Calculated properties

| Formula | Space group | Functional | Remark | Alloy formation enthalpy from the F4̄3m parent compounds HfZrW₄ and HfZrIr₄ [meV atom⁻¹] |
|---|---|---|---|---|
| WIr₃ZrHf | R3m | optB88-vdW | doubtful: the cell and its end members may not have kept one structure | -103.9 |